Simulation summary

HSE06 predicts that Cu2In2MgS5(010) surface (Cm) (7.9 Å thick) has a calculated band gap of 1.72 eV.
HSE06 predicts that Rh6ScZr5(010) surface (Cmmm) (6.9 Å thick) has a calculated band gap of 0.00 eV.
HSEsol gives PPd8Si2(110) surface (C2/m) (7.7 Å thick) a calculated band gap of 0.00 eV.
HSE06 gives HfSi4Ti3(010) surface (Pmc21) (10.1 Å thick) a calculated band gap of 0.00 eV.
r2SCAN gives YZrB4 (P6/mmm) a calculated band gap of 0.00 eV.
HSE06 gives CaMgYZn(110) surface (F-43m) (7.8 Å thick) a calculated band gap of 0.00 eV.
r²SCAN+D3(BJ) gives ZnGeS3 (R-3) a calculated band gap of 1.35 eV.
HSE12s predicts that Ru2Si (C2/m) has a calculated band gap of 0.00 eV.
HSE06+D3 gives a two-dimensional structure of Cl3LiZn (C2/m) (1-layer slab) a calculated band gap of 6.28 eV.
HSEsol predicts that InSb3Se2Te4 (Pm) has a calculated band gap of 0.60 eV.
vdW-DF3-opt2 gives a (11-20)-oriented film of Ag3Al (ca. 9 Å thick, outermost silver exchanged for gold) a calculated band gap of 0.00 eV.
WC gives AsPdS (P213) a calculated band gap of 0.00 eV.
HSE06 gives a (100)-oriented film of Ga3YZn (ca. 8 Å thick, outermost gallium exchanged for indium) a calculated band gap of 0.00 eV.
HSE06 predicts that Ru3Ti5 (P4/mmm) has a calculated band gap of 0.00 eV.
HISS predicts that Ga2Mg5Rh4(001) surface (P-1) (7.5 Å thick) has a calculated band gap of 0.00 eV.
v2-sregTM predicts that the (100) surface of Ag5Cu3 (C2/m) (13.5 Å film) has a calculated band gap of 0.00 eV.
rev-vdW-DF2 gives NbRu2Zr (Fm-3m) a calculated band gap of 0.00 eV.
HSE06+D3 gives BiCuSeTe (R-3m) a calculated band gap of 0.96 eV.
HSE06 predicts that KLi2RbTe2 (P4mm) has a calculated band gap of 3.14 eV.
LDA predicts that Br10NiY6(001) surface (P-1) (8.3 Å thick) has a calculated band gap of 0.66 eV.
PBEsol gives BrHOSr(11-20) surface (P63mc) (4.1 Å thick) a calculated band gap of 4.22 eV.
r2SCAN predicts that BaCdOS (P63mc) has a calculated band gap of 2.44 eV.
HSE06 predicts that the (100) surface of HfO2 (C2/m) (10.3 Å film) has a calculated band gap of 5.66 eV. In experiments on bulk HfO2 (phase not stated), the band gap is 5.65 eV (indirect).
PBEsol predicts that a (010) film of CaZrO3 (about 10 Å thick (on the ordered crystal's own axes)) has a calculated band gap of 1.92 eV.